Simulation summary

Formula	Symmetry	System	Theory	Remark	Surface energy [J/m²]
In2GaP2As(100)	I-4m2, tetragonal	6.1 Å slab	r2SCAN	-	0.74
Au2Cu8Ge	C2/m	(110) surface, 9.6 Å film	MS-B86bl	doubtful: it includes the strain energy of another functional's geometry	1.30
Ti2Nb2C3(001)	C2/m, monoclinic	15.8 Å slab	r2SCAN	-	2.57
Ti3Zn2Ga(110)	P4/mmm, tetragonal	7.9 Å slab	PET-MAD-S 1.6 (machine-learned potential)	-	1.89
RbNa2H3(100)	Immm, orthorhombic	7.6 Å slab	PBEsol	-	0.30
Sn3AsTe2	C2/m	(001) surface, 6.6 Å film	PBEsol	-	0.34
HfAuCuIn(110)	F-43m, cubic	9.2 Å slab	PBEsol	-	1.39
CuIrS2(100)	P2/m, monoclinic	17.7 Å slab	vdW-DF2	doubtful: it includes the strain energy of another functional's geometry	0.85
Sc3IrGa5	P-62m	(10-10) surface, 11.4 Å film	r2SCAN	-	1.61
Hf10Ga6N(10-11)	P-31m, trigonal	8.7 Å slab	r2SCAN	-	2.08
In5PAs3Sb	Imm2	(010) surface, 8.7 Å film	PBEsol	-	0.52
Ga2AlN2P(100)	Imm2, orthorhombic	5.1 Å slab	HSE06	-	1.19